First-principles data

* elementary step *Al(CH3CH(CH2)CH3)(Me-amd) → *Al(CH3CH(CH2)CH3) + *Me-amd on the Al/Ru termination of RuAl(110), Me-amd: N,N'-dimethylacetamidinate: harmonic transition-state theory on optB88-vdW//rev-vdW-DF2 (remark: the same calculation in rev-vdW-DF2 missed its lab check on barriers) log10 k_fwd (s⁻¹) at 200 °C 8.2, log10 k_fwd (s⁻¹) at 300 °C 8.8, log10 k_fwd (s⁻¹) at 400 °C 9.3, log10 of the reverse rate coefficient in s⁻¹ per surface site at 300 °C, for unit coverages of the reacting species 10.8
* hexagonal La2O3 (P-3m1), Al on La's site next to N on O's site, charge +2, spin 1/2, on the O site with 4 La at a mean 2.39 Å, about C1 symmetry, nucleus: La with 7 O at 2.32 to 2.78 Å, 3.54 Å from the atom with the most spin: DD-PBE0 on HSE06 geometries N↑ − N↓ in the atom's Voronoi cell 0.004 electrons